Task: estimate the HSE06 result for a substitutional chlorine impurity at the oxygen site in Tl2(IO3)3 in P-1 (site 2i at 0.41 0.2 0.41).
Answer: transition level above valence band (+1/-1) 2.15 eV and transition level below conduction band (+1/-1) 0.81 eV

Task: estimate the HSE06 result for SrHfO3 (001) in Cmcm (outermost layer O, subsurface Hf2O2, from the bulk band edges).
Answer: ionization energy 6.55 eV

Q: What does r2SCAN with HSE06 band edges give for a substitutional chlorine impurity at the oxygen site in LaAlO3 in Cmcm (site 8f at 0 0.31 0.09, in the growth that favours it most) (remark: further charges may be stable)?
A: The formation energy with Fermi level in mid gap is 1.15 eV.

Q: What does r2SCAN+rVV10 give for In2Te (010) in Cmcm (outermost layer Te, subsurface In)?
A: The surface energy is 0.48 J/m².

Task: estimate the r2SCAN+rVV10 result for Y2SnSe4 (30-1) in C2/m (outermost layer 2 Se, subsurface Y).
Answer: tensile surface stress averaged over directions 0.3 N/m

Q: What does r2SCAN+rVV10 give for Cd2Ge2As3P (100) in C2 (outermost layer a half-occupied layer of As, subsurface CdGe)?
A: The tensile surface stress averaged over directions is 1.3 N/m.

Task: estimate the r2SCAN+rVV10 with HSE06 band edges result for Be vacancy in Cu2BeSiTe4 in I-42m.
Answer: transition level above valence band (0/-1) 0.04 eV, transition level below conduction band (0/-1) 0.78 eV, transition level above valence band (-1/-2) 0.14 eV and transition level below conduction band (-1/-2) 0.68 eV

Task: estimate the r2SCAN result for HfRhCu2 (101) in I4/mmm (outermost layer Hf, subsurface Cu).
Answer: work function 3.23 eV

Q: What does r2SCAN give for a random alloy of CuIn0.733Sc0.267O2 in R-3m?
A: The volume is 13.4 Å³ per atom.

Q: What does r2SCAN give for N on O's site next to Ti on In's site in bixbyite In2O3 in Ia-3 (remark: N_O–Ti_In(+5) may not be converged)?
A: The metastable transition level above valence band (+5/+4) is -0.04 eV.

Q: What does r2SCAN+rVV10 with HSE06 band edges give for a native molybdenum interstitial in rhombohedral MoS2 (remark: further charges may be stable)?
A: The zero phonon line (electron capture at charge +2) is 1.01 eV, the relaxation energy (electron capture at charge +2) is 0.04 eV, the emission peak if radiative (electron capture at charge +2) is 0.97 eV and the emission width at 300 K (electron capture at charge +2) is 0.10 eV.

Q: What does HSE06 give for a substitutional magnesium impurity at the aluminum site in In2AlSb3 in I-4m2?
A: The transition level above valence band (0/-1) is 0.02 eV and the transition level below conduction band (0/-1) is 0.91 eV.

Task: estimate the r2SCAN result for Mo2AlC (10-11) in R3m (outermost layer Mo, subsurface C).
Answer: work function 3.61 eV

Q: What does r2SCAN with HSE06 band edges give for Co on Al's site in Al4SiO8 in C2/m (site 4i at 0.24 0 0.64)?
A: The transition level above valence band (+1/0) is 1.08 eV, the transition level below conduction band (+1/0) is 5.55 eV, the transition level above valence band (0/-1) is 3.42 eV, the transition level below conduction band (0/-1) is 3.21 eV, the transition level above valence band (-1/-2) is 6.50 eV and the transition level below conduction band (-1/-2) is 0.13 eV.

Task: estimate the r2SCAN with HSE06 band edges result for a substitutional antimony impurity at the germanium site in Ca2Ge3O8 in C2/m (site 4h at 0 0.26 0.5, in the growth that favours it most).
Answer: formation energy with Fermi level in mid gap -0.08 eV

Task: estimate the r2SCAN with HSE06 band edges result for a substitutional silicon impurity at the boron site in KBOF2 in P2_1/c (site 4e at 0.35 0.23 0.87).
Answer: transition level above valence band (+1/-1) 5.71 eV and transition level below conduction band (+1/-1) 2.40 eV

Q: What does r2SCAN give for ZnSO4 (112) in Cmcm (outermost layer O, subsurface O, from the bulk band edges)?
A: The ionization energy is 8.44 eV.

Task: estimate the r2SCAN with HSE06 band edges result for a native zinc interstitial in Zn3Mo2O9 in P2_1/m (remark: further charges may be stable).
Answer: unpaired electrons (charge +2) 0.00, unpaired electrons (charge +1) 1 and unpaired electrons (charge 0) 0.00

Task: estimate the r2SCAN+rVV10 with HSE06 band edges result for a substitutional nitrogen impurity at the sulfur site in ZrS2 in R-3m (site 6c at 0 0 0.21, in the growth that favours it most).
Answer: formation energy with Fermi level in mid gap 1.32 eV

Q: What does r2SCAN give for HfZrO4 (111) in P-1 (outermost layer O, subsurface O and O)?
A: The filled surface states above valence top is 0.40 eV and the tensile surface stress averaged over directions is 3.2 N/m.

Q: What does r2SCAN give for calcite-type NaNO3 (10-14) (outermost layer O, subsurface NaNO)?
A: The outer atoms move out from slab middle (O) is -0.03 Å.

Q: What does HSE06 give for a substitutional copper impurity at the zinc site in 4H-ZnS (site 2b at 1/3 2/3 0.25)?
A: The transition level above valence band (0/-1) is 1.03 eV and the transition level below conduction band (0/-1) is 2.37 eV.
When ZnS (phase not stated) is measured, the defect level above the valence band is 1.3 eV (for Cu, acceptor, approximate) and the defect level above the valence band is 1.15 eV (for Cu, singly charged activator (acceptor), optical).

Q: What does r2SCAN give for a neutral sulfur vacancy defect in orthorhombic FeS2 (S-rich)?
A: The formation energy is 3.24 eV.

Task: estimate the HSE06 result for interstitial Zr in Ca2ZrO4 in Pbam (remark: further charges may be stable).
Answer: transition level above valence band (+1/0) 4.99 eV and transition level below conduction band (+1/0) 0.47 eV